Computed values

α-cristobalite SiO2(101) with 4.9 single silanols per nm², band of the O-H stretch of OH bonded to Si (one mode per cell) at the reacting site after the step Hf-O-H* + ZnEt2 → Hf-O-ZnEt* + C2H6 (earlier: HfCl4 binds at O-H and loses Cl as HCl, then H2O replaces the grafted group's Cl with OH, releasing HCl (three times)), 1.6 nm² cell / r2SCAN+rVV10 (remark: such values missed their lab check in r2SCAN+rVV10; the product may have lower forms) / harmonic wavenumber: 3812 cm-1 / anharmonic wavenumber (Morse estimate): 3626 cm-1 / harmonic wavenumber with D in place of H: 2776 cm-1